Calculated properties

MS0 gives the (101) surface of Rb4SSe (P4/mmm) (9.0 Å film) a calculated minimum direct energy gap of 2.187 eV. DFT (PBEsol) predicts that monoclinic Co<sub>2</sub>PtNi<sub>6</sub> (C2/m) has a mean bond length at the Co site for 12-fold coordination of 2.498 Å. r²SCAN+SOC predicts that tetragonal ordered YTe<sub>0.5</sub>Se<sub>0.5</sub> (P4mm) has a DOS within ~0.4 eV of E<sub>F</sub> of 0.483 states/eV per atom. r2SCAN meta-GGA predicts that the (100) surface of BaMgGaSn2 (I-4m2) (4.7 Å film) has a calculated band gap of 0.00 eV. PBEsol+DMFT gives monoclinic Ca<sub>2</sub>FeN<sub>2</sub> (C2/m) (remark: not the ground state) a maximum long-time d-shell magnetic moment in the paramagnetic phase of 2.750 μ_B and a highest instantaneous on-site magnetic moment of the d electrons of 2.983 μ_B. r2SCAN meta-GGA gives β2-Na2ThF6 a formation energy of -3.84 eV/atom. GAM gives cubic ZnGa<sub>2</sub>Se<sub>4</sub> (zinc gallium selenide) (Fd-3m) an arithmetic mean of the Voigt and Reuss shear moduli of 17.41 GPa, an isotropic Young's modulus in the Voigt–Reuss–Hill (VRH) scheme of 46.57 GPa, a C<sub>11</sub> of 54.68 GPa, a C<sub>12</sub> of 44.44 GPa, a C<sub>44</sub> of 36.95 GPa and a Poisson's ratio (Voigt–Reuss–Hill average) of 0.338. DFT (PBEsol) gives rhombohedral In<sub>2</sub>AuCoSb<sub>2</sub> (R-3m) a bulk modulus B<sub>0</sub> of 89 GPa.